[harmonic transition-state theory on rev-vdW-DF2] elementary step Si2H6* → SiH3SiH2* + H* on δ-phase Ni2Si(100) in the b < a < c axis setting (Ni termination) with Cl pre-adsorbed at 5.7 per nm², A = 1.05 nm² (remark: this method missed its lab check on clean surfaces' barriers; the layer rearranges into a higher form than its reference, and a lower one may exist; an adsorbate has partly split; the barrier may be too high, as the path starts above the reactants' lowest state; the saddle has no imaginary mode on a rigid slab): log10 of the reverse rate constant in s⁻¹ at 300 °C, per site at unit coverages = 4.5
[harmonic transition-state theory on optB88-vdW//rev-vdW-DF2] Si3H8* dissociation to SiH3SiHSiH3* and H* on N(CH3)2-precovered (3.7 nm⁻²), Si-terminated C54-TiSi2(111), A = 1.36 nm² (remark: the same calculation in rev-vdW-DF2 missed its lab check on clean surfaces' barriers; the surface itself rearranges; the layer rearranges into a higher form than its reference, and a lower one may exist): log10 of the reverse rate constant in s⁻¹ at 300 °C, per site at unit coverages = 7.3
[harmonic transition-state theory on RPBE//rev-vdW-DF2] reaction Co(tmeda)Cl2* + O* → Co(CH3N(CH3)CH2CHN(CH3)CH3)Cl2* + OH* on Co(0001), tmeda: tetramethylethylenediamine (remark: the barrier may be far too high, as the path may not begin at the reactant's lowest pose; further bonds break past the saddle): log10 of the reverse rate constant in s⁻¹ at 300 °C, per site at unit coverages = 8.4
[harmonic transition-state theory on rev-vdW-DF2] reaction Ti(Cp)* → Ti(cyclo[CCHCHCHCH])* + H* on Si/Ti-terminated Ti5Si3(0001) (remark: this method missed its lab check on barriers; the program warned about an electronic state): log10 of the reverse rate constant in s⁻¹ at 300 °C, per site at unit coverages = 0.2
[harmonic transition-state theory on rev-vdW-DF2] reaction RhO(EtCp)* → RhO* + (EtCp)* on Rh(100) (remark: this method missed its lab check on barriers; further bonds break past the saddle): log10 of the reverse rate constant in s⁻¹ at 300 °C, per site at unit coverages = 5.4
[harmonic transition-state theory on RPBE//rev-vdW-DF2] SiF(CH3)3* → SiF(CH3)2* + CH3* on Pt(111): log10 of the reverse rate constant in s⁻¹ at 300 °C, per site at unit coverages = -5.9, log10 of the reactive uptake coefficient per gas-surface collision at T = 300 °C = -19.5
[harmonic transition-state theory on optB88-vdW//rev-vdW-DF2] reaction IrCp(CO)2* → Ir(cyclo[CCHCHCHCH])(CO)2* + H* on Si-terminated IrSi(011) (axes b < a < c) (remark: the same calculation in rev-vdW-DF2 missed its lab check on barriers; an adsorbate's ring lies on the surface, and has nearly left its metal): log10 of the reverse rate constant in s⁻¹ at 300 °C, per site at unit coverages = 2.9
[harmonic transition-state theory on optB88-vdW//rev-vdW-DF2] the reaction Cu(acac)* → Cu(CH3C(O)CHC(CH2)O)* + H* on Al/Cu-terminated θ-CuAl2(101), acac: acetylacetonate (remark: the same calculation in rev-vdW-DF2 missed its lab check on barriers; a lower minimum than the products' lies just after the saddle): log10 of the reverse rate constant in s⁻¹ at 300 °C, per site at unit coverages = 5.4
[harmonic transition-state theory on optB88-vdW//rev-vdW-DF2] the reaction HCHO* → CH2* + O* on Ir(111) precovered with 7.8 Cl per nm², 1.03 nm² cell (remark: the same calculation in rev-vdW-DF2 missed its lab check on clean surfaces' barriers; the layer rearranges into a higher form than its reference, and a lower one may exist; the barrier may be too high, as the path starts above the reactants' lowest state; the search may have missed a lower arrangement of the layer; a lower path, on which other bonds change too, may exist): log10 of the reverse rate constant in s⁻¹ at 300 °C, per site at unit coverages = 1.2
[harmonic transition-state theory on optB88-vdW//rev-vdW-DF2] reaction ZrCp2Cl* + Al(CH3)3Cl* → Zr(CH3)Cp2Cl* + Al(CH3)2Cl* on Al-terminated D023-ZrAl3(110) (remark: the same calculation in rev-vdW-DF2 missed its lab check on barriers; only an estimate, as no saddle converged): log10 of the reverse rate constant in s⁻¹ at 300 °C, per site at unit coverages = 3.6
[harmonic transition-state theory on optB88-vdW//rev-vdW-DF2] the reaction Ni(cyclo[C(CHCH3)CHCHCHCH])(EtCp)* → Ni(EtCp)* + cyclo[C(CHCH3)CHCHCHCH]* on Ni/Si-terminated NiSi(010) (axes b < a < c) (remark: the same calculation in rev-vdW-DF2 missed its lab check on barriers; the surface itself rearranges): log10 of the reverse rate constant in s⁻¹ at 300 °C, per site at unit coverages = -1.8
[harmonic transition-state theory on RPBE//rev-vdW-DF2] transfer of the cyclic CCHCHCHCH ligand from adsorbed Mo(cyclo[CCHCHCHCH])(CO)2(NO) to the Mo(110) surface, giving Mo(CO)2(NO)* and cyclo[CCHCHCHCH]* (remark: the barrier may be far too high, as the path may not begin at the reactant's lowest pose): log10 of the reverse rate constant in s⁻¹ at 300 °C, per site at unit coverages = 1.1